DFT results

| Crystal | Symmetry | Functional | 450 nm reflectance [%] | 550 nm reflectance [%] | 633 nm reflectance [%] | 650 nm reflectance [%] |
|---|---|---|---|---|---|---|
| BaPd2Cu3 | P6/mmm | r2SCAN meta-GGA | 49 | 49 | 52 | 53 |